DFT results

At the DFT-r2SCAN level, WNbKO6 (Pm, monoclinic) shows a magnetic moment per atom of 0.0 μB/atom.
According to DFT-r2SCAN, ZrGd3SbAs3 (Pm-3m, cubic) has a magnetic moment per atom of 0.0 μB/atom.
At the DFT-r2SCAN level, Co4LuB (P6/mmm, hexagonal) shows a magnetic moment per atom of 0.8 μB/atom. In experiments on Co4LuB (P6/mmm), the saturation moment per atom is 0.357 μB.
According to DFT-PBE, NbGeSb (P4/nmm, tetragonal) has a magnetic moment per atom of 0.0 μB/atom.
At the r2SCAN+rVV10 level, RhLa2I2 (R-3m, rhombohedral) shows a magnetic moment per atom of 0.0 μB/atom.
According to DFT-r2SCAN, Ti2Ta3C3N2 (Immm) has a magnetic moment per atom of 0.0 μB/atom.
At the r2SCAN+rVV10 level, rubidium lead trichloride (RbPbCl3) (Cmcm, orthorhombic) shows a magnetic moment per atom of 0.0 μB/atom.
At the r2SCAN+rVV10 level, AgYTe2 (P-421m) shows a magnetic moment per atom of 0.0 μB/atom.
At the r2SCAN+U level, BeCo(SeO3)2 (C2) shows a magnetic moment per atom of 0.0 μB/atom.
According to r2SCAN+rVV10, BeInAsTe (Pmn21) has a magnetic moment per atom of 0.0 μB/atom.
According to DFT-PBE, RhCoMn2P2 (P2_1/m, monoclinic) has a magnetic moment per atom of 1.0 μB/atom.
At the vdW-DF-cx level, CaTlI3 (Cmcm, orthorhombic) shows a magnetic moment per atom of 0.0 μB/atom.